| crystal | case | functional | remark | result |
|---|---|---|---|---|
| near-interface interstitial H atom in the Al2SiO5-on-GaN(0001) stack | 2.4 Å into the GaN from interface 2, the N face, (000-1), of GaN against Al2SiO5, bonded to 1 Ga + 1 N at charge +1, bonded to 2 Ga at charge -1 | TASK | one site in one model; a metastable level in HSE06; the same calculation in HSE06 missed its lab check | (0/-1) charge transition level above the VBM of GaN 1.30 eV |
| N vacancy near the interface of Si3N4 on the polar faces of GaN | 1.2 Å deep in a-Si3N4 on Ga-face GaN (0001), interface 1 | DFT-HSE06 | one site in one model; a metastable level; this method missed its lab check | (+3/+2) charge transition level above the VBM of GaN 1.16 eV |
| near-interface interstitial H atom in the SiO2-on-GaN(1-100) stack | 3.3 Å inside a-SiO2 from interface 1, coordinated by 1 O (q = +1) or 1 Si (q = -1) | TASK | one site in one model; its depth differs with its charge; the same calculation in HSE06 missed its lab check | (+1/-1) charge transition level above the VBM of GaN 2.62 eV |
| C substituting for N near the interface of Al2O3 on GaN(0001) | distance from interface 1 4.1 Å, within GaN, (0001) Ga-face in contact with Al2O3 | DFT-r2SCAN | one site in one model; one charge is only metastable; the same calculation in HSE06 missed its lab check | (+1/0) charge transition level above the VBM of GaN -0.24 eV |
| near-interface O vacancy in HfO2/GaN(0001) | HfO2/GaN interface #2 (N-polar, (000-1)), 1.5 Å on the amorphous HfO2 side, bonded to 3 Hf | DFT-HSE06 | one site in one model; the defect moves or rebonds away from this site; this method missed its lab check | (+1/0) charge transition level above the VBM of GaN 2.21 eV; E_C − E_t (+1/0, GaN) 1.00 eV; thermodynamic charge-state transition energy (+1/0) measured from the valence band top of amorphous HfO2 2.97 eV; thermodynamic transition level (+1/0), energy below the conduction band minimum of amorphous HfO2 2.58 eV |
| Ga vacancy-H complex in the near-interface region of coherent Al0.25Ga0.75N on (0001) GaN | 4.2 Å into the Al0.25Ga0.75N from interface 1, the Ga face, (0001), of GaN against Al0.25Ga0.75N | DFT-r2SCAN | one site in one model; one charge is only metastable; the defect moves or rebonds away from this site; a broken-symmetry spin state; the same calculation in HSE06 missed its lab check | (+4/+1) charge transition level above the VBM of GaN -0.17 eV; (+2/+1) charge transition level above the VBM of GaN -1.18 eV |
| Al vacancy in the interfacial region of pseudomorphic Al0.5Ga0.5N on GaN(0001) | 3.5-Å depth in Al0.5Ga0.5N relative to interface 2, where Al0.5Ga0.5N meets the (000-1) N-face of GaN, 4 bonds to N | TASK | one site in one model; one charge is only metastable; the defect moves or rebonds away from this site; not converged with the cell's size; the same calculation in HSE06 missed its lab check | (+4/+3) charge transition level above the VBM of GaN -0.67 eV; (+3/0) charge transition level above the VBM of GaN -0.04 eV |